First-principles data

- ordered Cd0.6Zn0.4S0.8Te0.2 (R3m, no. 160): vdW-DF-cx computed min. direct gap 0.435 eV